[r2SCAN on r2SCAN+rVV10 geometries] a free-standing (001) film of 6 cation layers cut from brookite (Pbca) TiO2, indexed on a 9.2 × 5.4 × 5.1 Å cell, with 2 HCl taken up on each face per 50 Å² cell (remark: not checked against measurements; these methods wrongly put other TiO2 phases below rutile): energy above the bulk rutile polymorph (P42/mnm) plus free HCl at 0 K = 63.7 meV per cation, bulk transformation energy from rutile (P42/mnm) to the polymorph from which the slab was cut = -28.7 meV per cation